Computed values

* tetragonal HfZrBa2O6 [P4/mmm, tetragonal]: PBEsol formation energy from the elements -3.40 eV/atom
* rhombohedral BiScLu2O6 [R3, rhombohedral]: HSE06 (remark: doubtful: it includes the strain energy of another functional's geometry) formation energy from the elements -3.02 eV/atom